Simulation summary

* Ca$_{4}$GaBi (C2/c, no. 15): DFT-r2SCAN Bi quadrupolar coupling constant C$_{Q}$ (absolute value) 178 MHz, maximum bismuth nuclear quadrupole resonance (NQR) frequency 29.1 MHz
* SrCoF5 (C2/c): r2SCAN+U Co quadrupolar coupling constant C$_{Q}$ (absolute value) 152 MHz, maximum cobalt nuclear quadrupole resonance (NQR) frequency 32.1 MHz
* SrCuAgSi$_{2}$ (I$\bar{4}$m2, no. 119): DFT-r2SCAN Cu quadrupolar coupling constant C$_{Q}$ (absolute value) 1.96 MHz, maximum copper nuclear quadrupole resonance (NQR) frequency 0.981 MHz, silver electric field gradient (V$_{zz}$) -0.69 ×10²¹ V/m², (V$_{xx}$ − V$_{yy}$)/V$_{zz}$ at the Ag site 0.00, silicon electric field gradient (V$_{zz}$) 0.63 ×10²¹ V/m², (V$_{xx}$ − V$_{yy}$)/V$_{zz}$ at the Si site 0.36
* Ni2IrZn (Cmmm): DFT-r2SCAN Zn quadrupolar coupling constant C$_{Q}$ (absolute value) 12.7 MHz, maximum zinc nuclear quadrupole resonance (NQR) frequency 3.40 MHz